DFT results

* TiO2(101) (I4_1/amd) grown on GeSb2Te4(0001) (R-3m): r2SCAN+rVV10 with HSE06 band edges valence offset (film less substrate) -3.63 eV, conduction offset (film less substrate) -0.262 eV
* MnIr(112) (P4/mmm)/YAlO3(001) (Pnma) stack: r2SCAN+rVV10 (remark: this method failed a lab check: work of separation) work of separation 2.08 J/m²
* Fm-3m BaSe(100) on Pm-3m CsPbF3(100): r2SCAN+rVV10 work of separation 0.659 J/m², shortest distance across 2.70 Å, interface dipole 1.63 eV
* Si(111) (Fd-3m) grown on Nd2O3(0001) (P-3m1): r2SCAN+rVV10 with HSE06 band edges (remark: 4f levels left out) valence offset (film less substrate) 3.61 eV, conduction offset (film less substrate) -0.550 eV
* ZrO2(110) (Fm-3m)/CuCl(110) (F-43m) stack: r2SCAN+rVV10 work of separation 1.16 J/m², shortest distance across 1.87 Å, interface dipole -1.48 eV
* MoO3(100) (Pnma)/InN(10-10) (P6_3mc) stack: r2SCAN+rVV10 work of separation 0.542 J/m², shortest distance across 2.25 Å, interface dipole 1.42 eV
* L12 YAl3 (Pm-3m), (211) surface: r2SCAN surface energy 1.11 J/m²
* Pmn21 Cu2ZnSiS4(010) on P42/nmc ZrO2(101): r2SCAN+rVV10 work of separation 0.817 J/m², shortest distance across 2.06 Å, interface dipole 0.295 eV
* AgScSe2(10-12) (P-3m1)/TeO2(100) (P4_12_12) stack: r2SCAN+rVV10 work of separation 0.646 J/m², shortest distance across 2.03 Å, interface dipole 1.39 eV
* Ni2PdSi (Cmcm): r2SCAN density 8.67 g/cm³, energy above competing phases 44 meV/atom, cohesive energy 4.97 eV/atom, states at Fermi level 0.51 per eV per atom
* PrSF(001) (P4/nmm)/Rh2S3(100) (Pbcn) stack: r2SCAN+rVV10 work of separation 0.422 J/m², shortest distance across 2.60 Å, interface dipole -0.0940 eV
* junction between GaAs1−xPx (x = 0.625) and GaP1−xSbx (x = 0.1875) on AlAs0.25P0.75(001): HSE06+SOC electron barrier from the first layer into the second -0.116 eV, hole barrier from the first layer into the second -0.301 eV, calculated first layer's gap 2.04 eV, calculated second layer's gap 1.62 eV